{"compound": "CuN2O8Sr2", "space_group": "C2/m", "method": "AM05", "largest local magnetic moment (spin contribution) [Bohr magnetons]": 0.004}
{"compound": "Cu2Se", "space_group": "Cmcm", "method": "WC", "density of states within about 0.2 eV of the Fermi energy [states/eV per atom]": 0.071}
{"compound": "Nb5S2", "space_group": "I4/mmm", "method": "HSE06+D3(BJ)", "remark": "without LO-TO splitting", "maximum zone-center phonon frequency (no LO-TO splitting) [cm⁻¹]": 335}
{"compound": "Au2S3SiTeZn", "space_group": "Cm", "system": "at the lattice parameters of Au2CdSiS3Te", "method": "DFT-HSE06", "computed minimum direct band gap [eV]": 1.274}
{"compound": "MoH3F3", "space_group": "R3m", "system": "at 4 GPa", "method": "DD-RSH-CAM", "computed bandgap energy [eV]": 5.73}
{"compound": "AgAl3As2Se2", "space_group": "P-4m2", "method": "r2SCAN+D4", "computed bandgap energy [eV]": 1.70}
{"compound": "CuRu8", "space_group": "I4/mmm", "method": "DFT-PBEsol", "second-order elastic constant C33 [GPa]": 493.4, "second-order elastic constant C44 [GPa]": 231.6, "Hill-averaged Poisson ratio": 0.258, "longitudinal sound velocity vl (polycrystalline) [km s⁻¹]": 6.717, "polycrystalline transverse sound velocity [km s⁻¹]": 3.838, "θD from elastic constants [K]": 537.0}
{"compound": "double perovskite Sr2AlTaO6", "space_group": "Fm-3m", "method": "RS-DDH", "computed bandgap energy [eV]": 5.77}
{"compound": "Al2C2CrNb3", "space_group": "P3m1", "method": "HSEsol", "mean atomic volume [A^3/atom]": 13.3}
{"compound": "C6H8O4", "space_group": "P1", "system": "under 4 GPa", "method": "rev-vdW-DF2", "remark": "doubtful", "hole effective mass (harmonic mean over directions) [m_0]": 4.389}
{"compound": "CsHS", "space_group": "P21/m", "method": "DFT-PBEsol", "remark": "doubtful", "hole effective mass (harmonic mean over directions) [m_0]": 1.096}
{"compound": "MoNbS4", "space_group": "Pmmn", "system": "at the lattice parameters of MoReS4", "method": "r2SCAN+D3(BJ)", "bulk modulus B0 [GPa]": 66}